Computed values

SiH2(OH)-Si(SiH3)(GeH3)2 + H2O2 reaction in water (Si-Si bond oxidation, SiGe cluster model), 3 extra explicit H2O, [etchant] = 1 M, multistep oxidation pathway; ωB97M-V/SMD//B3LYP-D4 (remark: this method missed its lab check); electronic energy of the reactant complex relative to the separated reactants: -38.1 kJ/mol; electronic energy of the first transition state relative to the separated reactants (Si-O forms and 2 H transfers): 12.3 kJ/mol; electronic energy of the first intermediate relative to the separated reactants (adduct): 9.9 kJ/mol; electronic energy of the second transition state relative to the separated reactants (2 H transfers): 10.1 kJ/mol; electronic energy of the second intermediate relative to the separated reactants (adduct): -25.9 kJ/mol; electronic energy of the third transition state relative to the separated reactants (Si-O forms, Si-Si breaks, O-O breaks and H transfer): 30.6 kJ/mol
wurtzite zinc monoxide in P63mc, #186, copper-vacancy pair (CuZn–VZn), charge +1, spin 2, about C1 symmetry, nucleus: O with 3 Zn at 1.90 to 1.91 Å, 3.77 Å from the atom with the most spin; DD-PBE0 on HSE06 geometries (remark: the ground state is unsure; sensitive to the k-mesh); isotropic ¹⁷O hyperfine coupling a: -3.00 MHz; axial ¹⁷O hyperfine coupling b (A∥ = a + 2b): -3.17 MHz; quadrupole coupling eQVzz/h of ¹⁷O: 2.02 MHz; net spin on the atom (in its Voronoi cell): 0.079 electrons
e + IrO → Ir+ + O- + e (ion-pair production, gas phase); B2GP-PLYP-D3(BJ)//ωB97X-D3(BJ) (remark: not checked against measurements; a ground state's spin is unsure); thermochemical threshold energy at 0 K: 12.23 eV
the gas-phase reaction V(OEt)4 → V(OEt)3 + OEt; PBE0-D3(BJ) (remark: not checked against measurements); bond dissociation enthalpy at 298 K: 326.3 kJ/mol; reaction entropy at 298 K and 1 bar: 217 J/(mol K)
acid hydrolysis of the Si–N bond in the silicon nitride cluster model Si(NH2)F2-NH2 by H3O⁺ in aqueous solution, explicit solvation by 3 further H2O, 1 mol dm⁻³ etchant, by an associative mechanism; ωB97M-V/SMD//B3LYP-D4 (remark: this method missed its lab check); electronic energy of the reactant complex relative to the separated reactants: -35.7 kJ/mol; electronic energy of the first intermediate relative to the separated reactants (adduct): -91.5 kJ/mol; electronic energy of the second transition state relative to the separated reactants (H transfer): -80.8 kJ/mol; electronic energy of the second intermediate relative to the separated reactants (adduct): -102.3 kJ/mol; electronic energy of the third intermediate relative to the separated reactants (adduct): -102.6 kJ/mol; electronic energy of the third transition state relative to the separated reactants (H transfer): -99.7 kJ/mol
vapor-phase conversion of Al(CH3)2Cl to Al(N(CH3)2)(CH3)2 by ligand exchange with SiH3N(CH3)2 (byproduct SiH3Cl); ωB97X-D3(BJ); Al-N distance (new bond in the first product): 1.78 Å; Al-N Mayer bond order (new bond in the first product): 1.14; Hirshfeld charge on the Al in the first product: 0.57 e; Si-Cl distance (new bond in the second product): 2.05 Å; Si-Cl Mayer bond order (new bond in the second product): 1.13; Hirshfeld charge on the Si in the second product: 0.34 e
a free-standing (10-10) film of 6 cation layers cut from wurtzite (P63mc) GaN, bare; r2SCAN+rVV10 (remark: the same calculation in HSE06 missed its lab check; the k-mesh can miss a band edge); ionisation energy (from the bulk band edge, mean of both faces): 6.05 eV
the aqueous cleavage of the Si-N bond of Si(SiH3)(NH2)2-NHSiH3 (a cluster model of silicon-rich nitride) by HF, 3 further explicit waters, etchant at 1 mol/L, associative path; ωB97M-V/SMD//B3LYP-D4 (remark: this method missed its lab check; the change with temperature is unreliable; probably overstates the barrier, as another protonated group would leave first; ωB97M-V's Si-N barriers are far below those from measured etch rates); Gibbs energy barrier at 80 °C (largest rise from the reactants or any minimum reached first): 73.9 kJ/mol; log10 of the Eyring rate per bond in s⁻¹ (80 °C, 1 mol/L of etchant): 1.9
β-Si3N4 in P63/m, Mg on Si's site next to O on N's site, in its lowest form at each charge; DD-r2SCAN (remark: not checked against measurements); relaxation volume (charge 0): 7.7 Å³
oxygen-vacancy–nitrogen complex near the interface of an amorphous Al2O3 film on amorphous InGa3Zn2O8, depth in a-Al2O3 = 5.2 Å, relative to interface 1; HISS (remark: one site in one model; not checked against measurements); binding energy (positive if bound) relative to a free N atom (charge +1 before and after): 4.24 eV; binding energy (positive if bound) relative to a free N atom (charge 0 before and after): 6.27 eV
cyclo[CCCHCHCH] adsorbed on Mo(110) precovered with 10.7 O per nm², 1.12 nm² cell; RPBE//rev-vdW-DF2 (remark: the same calculation in rev-vdW-DF2 missed its lab check on clean surfaces; the layer has a lower arrangement that the search missed); formation energy (against CH4(g) and H2(g)): 6.62 eV; change in adsorption energy from the clean surface (positive if weaker): 0.91 eV
Al-terminated CsCl-type NiAl(100) with 7.6 O atoms per nm², deposited at random and annealed, configurational average (2 samples), supercell area A = 131 Å²; LAK + Boltzmann transport (remark: the same calculation in r2SCAN missed its lab check on pure metals); diffuseness 1 - p of electron scattering (share of drift momentum lost, 0 if specular): 0.761; added resistivity times thickness per surface of a thick film: 8.59 μΩ cm nm
formation of CHCCCHC* and an adsorbed hydrogen atom from CHCHCCHC* on silicon-terminated C49-type TiSi2(021) (Miller indices for a < c < b); harmonic transition-state theory on RPBE//rev-vdW-DF2 (remark: the surface itself rearranges; the saddle has no imaginary mode on a rigid slab); log10 of the backward rate constant in s⁻¹ (300 °C, per site at unit coverages): 3.3
the gas-phase reaction Ir(C5Me5)(chd) + NH3 → Ir(NH2)(chd) + C5Me5H, chd: 1,3-cyclohexadiene; transition-state theory on PBE0-D3(BJ) (remark: not checked against measurements; the saddle lies below the separated products; the barrier from the reactants' complex may be much higher); log10 of the rate per molecule in s⁻¹ under 100 Pa of the co-reactant (200 °C): -16.9; log10 of the rate per molecule in s⁻¹ under 100 Pa of the co-reactant (300 °C): -13.7; log10 of the rate per molecule in s⁻¹ under 100 Pa of the co-reactant (400 °C): -11.3
electron-induced loss of a singly charged fluorine cation from gas-phase NbF2Cl3 leaving neutral NbFCl3 and 2 free electrons; PBE0-D3(BJ)//ωB97X-D3(BJ) (remark: not checked against measurements); thermochemical threshold energy at 0 K: 22.05 eV
SiClI2 adsorbed on Si-terminated CoSi2(111); optB88-vdW//rev-vdW-DF2 (remark: the same calculation in rev-vdW-DF2 missed its lab check); formation energy (against HCl(g), SiH4(g), HI(g) and H2(g)): -3.50 eV